formula	space group	case	theory	remark	surface energy γ [J/m²]
HfTi2C2N (110) surface	I4mm, no. 107	thickness t = 4.4 Å	HSE06	doubtful: it includes the strain energy of another functional's geometry	1.7